(101) surface of α-cristobalite SiO₂ with a single-silanol density of 4.9 nm⁻², O atom (in C6H20Hf2N3O3; bonded to H and 2 Hf) of the adsorbed product of the step Hf-O-H* + Hf(NMe2)4 → Hf-O-Hf(NMe2)3* + HNMe2 (earlier: HfCl4 binds at O-H and loses Cl as HCl, then H2O replaces the grafted group's Cl with OH, releasing HCl (three times)), adsorbed at an areal density of 0.61/nm² by r2SCAN+rVV10 (remark: the product may have lower forms) -> bond length O-H 0.96 Å, shortest bond length O-Hf 2.03 Å, longest bond length O-Hf 2.34 Å, height above the adsorbate-free surface's top heavy atom 2.5 Å